Q: What does r2SCAN give for SnTaNbS6 (tin tantalum niobium sulfide) (Cm)?
A: The ⟨d_NN⟩ for S is 2.332 Å.

Task: estimate the r2SCAN result for PbB2ZrS5O (P1).
Answer: ⟨d_NN⟩ for S 1.824 Å

Q: What does r2SCAN give for HgCdC4N4Se2S2 (C2)?
A: The ⟨d_NN⟩ for S is 1.635 Å.

Q: What does r²SCAN+D3(BJ) give for CdNSe2S (P-1)?
A: The ⟨d_NN⟩ for S is 1.675 Å.

Task: estimate the r2SCAN result for YHSSe (P21/m).
Answer: ⟨d_NN⟩ for S 1.342 Å